Ge5C3 (#215), +2% [001] uniaxial strain
functional: DFT-LDA
strain energy per atom: 3.666 meV/atom
uniaxial stress (tension positive): 4.407 GPa

Al3GaO6 (#148), (0001) biaxial strain, ε = +2%
functional: MACE-MPA-0+D3(BJ) (machine-learned potential)
strain energy per atom: 12.30 meV/atom
mean in-plane stress σ∥ (positive = tensile): 10.23 GPa

YIn3Sc4N8 (#6), (001) biaxial strain, ε = -1.6%
functional: PET-MAD-S 1.6 (machine-learned potential)
strain energy per atom: 8.625 meV/atom
mean in-plane stress σ∥ (positive = tensile): -7.278 GPa

SiGe (#51), +1.2% [001] uniaxial strain
functional: HSE06 hybrid DFT
remark: doubtful: it includes the strain energy of another functional's geometry
strain energy per atom: 3.834 meV/atom

BaCa3O4 (C2/m), -2.25% biaxial strain in the (010) plane, other dimensions held
functional: PET-OMat-S (machine-learned potential)
strain energy per atom: 10.59 meV/atom
mean in-plane stress σ∥ (positive = tensile): -5.005 GPa

PbInCo3S2 (#166), (0001) biaxial strain, ε = -4.5%
functional: PET-OMat-S (machine-learned potential)
strain energy per atom: 42.71 meV/atom
mean in-plane stress σ∥ (positive = tensile): -10.34 GPa

Sb4SeTe5 (#1), (100) biaxial strain, ε = +3%
functional: PBE+D3(BJ)
remark: doubtful: it relaxed to a cell whose proportions differ from the given one's by over 8%
strain energy per atom: 11.31 meV/atom
mean in-plane stress σ∥ (positive = tensile): 1.833 GPa

Ni2CoCu3P3 (#38), biaxially strained by -1.5% in the (010) plane, cell otherwise fixed
functional: PET-MAD-S 1.6 (machine-learned potential)
strain energy per atom: 5.796 meV/atom
mean in-plane stress σ∥ (positive = tensile): -5.635 GPa

TiWO4 (#31), strained +2.4% in shear between [010] and [001]
functional: DFT (PBE)
strain energy per atom: 4.475 meV/atom
shear component of the stress tensor: 5.395 GPa

ScYAl2O6 (P-3m1), +0.8% biaxial strain in the (11-20) plane
functional: SevenNet-l3i5 (machine-learned potential)
strain energy per atom: 1.230 meV/atom
mean in-plane stress σ∥ (positive = tensile): 2.181 GPa

Sn2SiGeO8 (Pmmm), +1% uniaxial strain along [100]
functional: PET-MAD-S 1.6+D3(BJ) (machine-learned potential)
strain energy per atom: 1.181 meV/atom
uniaxial stress (tension positive): 3.634 GPa

ZnS (zinc sulfide) (#156), (0001) biaxial strain, ε = +1.2%
functional: Stillinger-Weber (force field)
strain energy per atom: 1.642 meV/atom
mean in-plane stress σ∥ (positive = tensile): 1.099 GPa

dhcp palladium, (0001) biaxial strain, ε = +1%
functional: PET-OMat-S (machine-learned potential)
strain energy per atom: 2.264 meV/atom
mean in-plane stress σ∥ (positive = tensile): 2.285 GPa

BiGaPd3S2 (#166), (10-10) biaxial strain, ε = +1.5%
functional: SevenNet-l3i5 (machine-learned potential)
strain energy per atom: 1.269 meV/atom
mean in-plane stress σ∥ (positive = tensile): 0.662 GPa

Ni5Pt4Fe2Mn (#99), +1.5% [001] uniaxial strain
functional: PET-OMat-S (machine-learned potential)
strain energy per atom: 1.348 meV/atom
uniaxial stress (tension positive): 2.366 GPa

SnCuO2, 2D form, biaxial in-plane strain ε = +1.5%
functional: PET-MAD-S 1.6 (machine-learned potential)
strain energy per atom: 5.723 meV/atom
average in-plane stress (tensile positive): 1.652 N/m